Computed values

Formula  Case  Method  Remark  Result
gas-phase reaction NbF4 → NbF3 + F  -  ωB97M-V//PBE0-D3(BJ)  not checked against measurements; a ground state's spin is unsure  enthalpy of reaction at 298 K 553.3 kJ/mol
gas-phase reaction CoCp(cod) + H2 → CoH(cod) + CpH  cod: 1,5-cyclooctadiene  CCSD(T)//PBE0-D3(BJ)  not checked against measurements; a ground state's spin is unsure  enthalpy of reaction at 298 K 282.9 kJ/mol
gas-phase reaction Bi(tBu)3 → BiH(tBu)2 + Me2C=CH2  -  r2SCAN-D4//PBE0-D3(BJ)  not checked against measurements  enthalpy of reaction at 298 K 70.9 kJ/mol
the gas-phase reaction W(NEt2)6 → WH(NEt2)5 + EtN=CHMe  -  ωB97M(2)//PBE0-D3(BJ)  not checked against measurements  enthalpy of reaction at 298 K 102.5 kJ/mol
gas-phase reaction Al(N(CH3)2)2(CH3O) → AlH(N(CH3)2)2 + HCHO  -  CCSD(T)//PBE0-D3(BJ)  not checked against measurements  enthalpy of reaction at 298 K 206.8 kJ/mol
gas-phase reaction RuO4 + Si(OOH)(OSiH3)3 → RuO3(OOSi(OSiH3)3)(OH)  second reactant: a molecular model of a hydroperoxide; surface modeled: silica  r2SCAN-D4//ωB97X-D3(BJ)  not checked against measurements; a species has a lower, rearranged form  ΔH_rxn at 298 K 38.2 kJ/mol
gas-phase reaction Al(CH3CH(CH2)CH3)Br2 → Al(CH3)Br2 + CH3CHCH2  -  ωB97M(2)//PBE0-D3(BJ)  not checked against measurements  enthalpy of reaction at 298 K 82.6 kJ/mol
gas-phase reaction Ir(MeCp)(CO)2 + NH3 → Ir(NH2)(CO)2 + MeCpH  -  CCSD(T)//PBE0-D3(BJ)  not checked against measurements  enthalpy of reaction at 298 K 156.7 kJ/mol
gas-phase reaction AlMe2(NHEt) → AlMe2(NH2) + C2H4  -  ωB97M(2)//PBE0-D3(BJ)  not checked against measurements  enthalpy of reaction at 298 K 63.8 kJ/mol
the gas-phase oxidative addition PtCl2(CO) + CH3OH → PtH(CH3O)Cl2(CO)  -  PW6B95-D3(BJ)//ωB97X-D3(BJ)  the same calculation in ωB97M-V missed its lab check on transition metals' reaction enthalpies  ΔH_rxn at 298 K 58.5 kJ/mol
gas-phase reaction TeH(NEtMe) → Te + HNEtMe  -  PBE0-D3(BJ)  not checked against measurements; spin-orbit coupling is treated only roughly  enthalpy of reaction at 298 K 57.0 kJ/mol; ΔrS(298 K, 1 bar) 125 J/(mol K)
gas-phase protolysis CuCl + HN(CH3)2 → Cu(N(CH3)2) + HCl  -  r2SCAN-D4//ωB97X-D3(BJ)  the same calculation in ωB97M-V missed its lab check on transition metals' reaction enthalpies  ΔH_rxn at 298 K 128.5 kJ/mol
reaction of GeH4 with HCOOH to form GeH3OCHO and H2 in the gas phase  -  CCSD(T)//ωB97X-D3(BJ)  -  ΔH_rxn at 298 K -25.3 kJ/mol
gas-phase reaction HN(CH3)2 → CH3NH + CH3  -  PBE0-D3(BJ)  -  enthalpy of reaction at 298 K 330.2 kJ/mol; entropy change of the reaction at 298 K and 1 bar 168 J/(mol K)
gas-phase reaction NiCp2 → NiCp + Cp  -  optB88-vdW//PBE0-D3(BJ)  not checked against measurements  enthalpy of reaction at 298 K 341.9 kJ/mol
ligand-exchange pathway from RhCl3 + Zn(C2H5)2 to Rh(C2H5)Cl2 + Zn(C2H5)Cl in the gas phase  -  ωB97M-V//ωB97X-D3(BJ)  not checked against measurements; a ground state's spin is unsure  ΔH_rxn at 298 K -191.5 kJ/mol; ΔGr at 1 bar and 100 °C -187.5 kJ/mol; ΔGr at 1 bar and 200 °C -187.2 kJ/mol; ΔGr at 1 bar and 300 °C -186.9 kJ/mol; ΔGr at 1 bar and 400 °C -186.7 kJ/mol